DFT results

| compound | symmetry | system | method | remark | Ea(NH₃* dissociation, r2SCAN) [eV] | DFT-r2SCAN reaction barrier for NH₃ dissociation starting from the free molecule and clean surface [eV] | r²SCAN co-adsorption energy of adjacent NH₃ fragments [eV] | r2SCAN TS energy for NH₃ dissociation relative to the gas-phase molecule and clean surface [eV] |
|---|---|---|---|---|---|---|---|---|
| HgPb4 | R-3m | (0001) surface | r2SCAN | on the Pb side of (0001), next to Pb | 2.25 | 2.11 | 1.52 | 2.115 |